Q: What does r²SCAN+SOC give for WSeS [P-6m2] (remark: The undoped crystal's own electrons and holes change the coefficient by 10 μV/K or more up to 10¹⁸ per cm³ at 600 K and up to 10¹⁹ at 900 K, and the second set's often at heavier doping and lower temperature too. Those values hang on the gap, and on giving electrons and holes the same relaxation time. r2SCAN usually makes a gap too narrow. HSE06 gives these bands a gap of 0.98 eV)?
A: The Seebeck coefficient α at 600 K without doping is -149 μV/K and the Seebeck coefficient α at 900 K without doping is -121 μV/K.

Q: What does r²SCAN give for YCa$_2$SbO$_6$ [#146]?
A: The C$_{15}$ is -9.6 GPa.